Computed values

r2SCAN run on Be3Al2SiS8 (space group P-4) finished: ΔHf = -1.10 eV/atom
r2SCAN run on Y2ThRu6 (space group C2/c) finished: Fermi velocity vF = 2.88 10⁵ m/s
r2SCAN+rVV10 run on InBi9Sb2 (space group P-3m1) finished: hyperbolic bandwidth = 0.00 eV, C* = 0.0, lightness in CIE L*a*b* colour space = 98, CIE a* = 0.00, b* (yellowness/blueness) = 0.0, minimum ħω_p over polarizations = 6.91 eV
HSE06 run on ZnGe5As2 (space group P-4m2) finished: computed bandgap = 0.07 eV